compound, case, method, remark, "core-level Co 2p3/2 binding energy (from the Fermi level, calibrated to one measured line) [eV]"
clean Co(0001) surface, "surface Co atom (bonded to 9 Co, and to Cl and Ge of the adsorbate; 0.1 Å above the adsorbate-free surface's top heavy atom; one of 2 alike) beside reacted GeCl4 (split into Ge (on Co) and 4 × Cl (on Co)), surface coverage 1.19 nm⁻²", PBEsol ΔSCF on r²SCAN+rVV10 geometries, "its lab check passed, but had no case like this; its calibration, in a metal, may not carry over; other products may be lower; about the mean of a spin-split line", 778.15